{"compound": "HZO", "space_group": "Pc, monoclinic", "system": "nitrogen on the oxygen site, polar orthorhombic phase, Hf and Zr in alternate (001) planes, charge 0, spin 1/2, on the O site with 2 Hf and 1 Zr at a mean 2.11 Å, about C1 symmetry, nucleus: Hf with 1 N at 2.10 Å and 6 O at 2.11 to 2.24 Å, 2.1 Å from the atom with the most spin", "method": "r2SCAN on HSE06 geometries", "remark": "this charge is never the stable one", "N↑ − N↓ in the atom's Voronoi cell [electrons]": -0.005}
{"compound": "beta-silicon nitride", "space_group": "P6_3/m, hexagonal", "system": "carbon on the nitrogen site complexed with a nitrogen vacancy, charge -1, spin 1/2, on the N site with 3 Si at a mean 1.73 Å and the N site with 3 Si at a mean 1.74 Å, about Cs symmetry, nucleus: Si with 2 N at 1.77 Å and 1 C at 1.78 Å, 3.0 Å from the atom with the most spin", "method": "PBEsol on HSE06 geometries", "N↑ − N↓ in the atom's Voronoi cell [electrons]": 0.124}
{"compound": "diamond cubic Si", "space_group": "Fd-3m", "system": "interstitial Rh, charge 0, spin 1/2, about C2v symmetry, nucleus: Si with 4 Si at 2.34 to 2.39 Å and 1 Rh at 2.50 Å, 2.5 Å from the atom with the most spin, mean of 2 alike", "method": "PBEsol on HSE06 geometries", "remark": "not a gapped ground state in this method; sensitive to the k-mesh", "N↑ − N↓ in the atom's Voronoi cell [electrons]": 0.041}
{"compound": "tetragonal rutile tin dioxide", "system": "tin vacancy, charge -3, spin 1/2, about C1 symmetry, nucleus: Sn with 6 O at 1.93 to 2.12 Å, 2.1 Å from the atom with the most spin", "method": "DD-PBE0 on HSE06 geometries", "N↑ − N↓ in the atom's Voronoi cell [electrons]": -0.005}